First-principles data

| Formula | Functional | Log10 of the rate constant in cm³ molecule⁻¹ s⁻¹ (100 °C, high-pressure limit) | Log10 of the rate constant in cm³ molecule⁻¹ s⁻¹ (200 °C, high-pressure limit) | Log10 of the rate constant in cm³ molecule⁻¹ s⁻¹ (300 °C, high-pressure limit) | Log10 of the rate constant in cm³ molecule⁻¹ s⁻¹ (400 °C, high-pressure limit) |
|---|---|---|---|---|---|
| In(CH2)(CH3)2 + CHF3 abstraction channel of the gas-phase In(CH3)3 + CF3 reaction | transition-state theory with Eckart tunneling on ωB97M-V//ωB97X-D3(BJ) | -18.1 | -17.5 | -17.0 | -16.6 |